{"compound": "MgNi2Si", "space_group": "Fm-3m", "method": "DFT (r2SCAN)", "net magnetization [μB/atom]": 0.00}